Simulation summary

Sn2Se3 (Pnma), (010) surface, 6.0 Å film; DFT-PBEsol (remark: doubtful: the cells may differ in a second way, such as a distortion that only some of them made, so their differences needn't come from the stated change); E_vac − E_CBM: 4.41 eV
CdHg2STe2 (Cmc2_1, no. 36), (100) facet, 13.3 Å film; MS2; E_vac − E_CBM: 4.45 eV
BGaN2 (P3m1, no. 156), (11-20) facet, 4.3 Å film; AM05; E_vac − E_CBM: 3.58 eV
NaLiNb2Se4 (P-3m1), (10-10) surface, 6.1 Å film; DFT-r2SCAN; E_vac − E_CBM: 4.29 eV